First-principles data

* wurtzite GaN doped with Ti (12.5% of cation sites), charge-compensated by cation vacancies (4.17% of cation sites), stress-free, one quasi-random Ga40Ti6N48 cell, single domain: DFT (LDA) (remark: not checked against measurements) elastic stiffness C$_{11}$ 316 GPa, elastic stiffness C$_{12}$ 132 GPa, elastic stiffness C$_{13}$ 104 GPa, elastic stiffness C$_{33}$ 319 GPa, elastic stiffness C$_{44}$ 81 GPa
* gas-phase electron-impact dissociative ionization e + NiOF → NiF⁺ + O + 2e: B2GP-PLYP-D3(BJ)//ωB97X-D3(BJ) (remark: not checked against measurements) thermochemical reaction threshold ΔE(0 K) 13.54 eV
* reaction Pt(CH3)2(cod)* → Pt(cyclo[CH2CH2CHCHCH2CHCHCH])(CH3)2* + H* on Si-terminated PtSi(011) (axes b < a < c), cod: 1,5-cyclooctadiene: r2SCAN+rVV10//rev-vdW-DF2 (remark: this method puts whole depositions too far uphill) ΔE of reaction with adsorbates at infinite separation -0.51 eV
* amorphous InGaZnO4, Ga atom (bonded to 4 O and 1 H; to 4 O without the defect; 2.07 Å from the defect) at interstitial H (charge -1; as H on metal; nearest metals Ga at 1.6 Å, Ga at 2.1 Å, Zn at 3.3 Å, In at 3.3 Å and Ga at 3.3 Å): LAK on r2SCAN geometries (remark: such values missed their lab check; a learned potential made the glass; usually not the lowest form at this charge) ⁷¹Ga QCC (C_Q) 19.8 MHz
* the reaction Al(iPr-amd)* → Al* + iPr-amd* on Co(0001), iPr-amd: N,N'-diisopropylacetamidinate: r2SCAN+rVV10//rev-vdW-DF2 (remark: this method puts whole depositions too far uphill) ΔE of reaction with adsorbates at infinite separation 1.16 eV
* gas-phase ion-pair formation e⁻ + Co(EtCp)H → CoH⁺ + EtCp⁻ + e⁻: PBE0-D3(BJ)//ωB97X-D3(BJ) (remark: not checked against measurements) thermochemical reaction threshold ΔE(0 K) 9.53 eV
* HBr adsorbed on Si(111), with one H on each top Si atom, coverage 0.87 per nm², intact: ωB97M-V//r2SCAN+rVV10 (remark: not checked against measurements) E$_{slab}$+ads − E$_{slab}$ − E$_{ads}$,free -0.13 eV
* Al [Fm-3m], free-standing 1.98 nm diameter [110] nanowire, 55 atoms per repeat: PBEsol on rescaled r2SCAN geometries (remark: this method missed its lab check on elements' work functions) work function 4.15 eV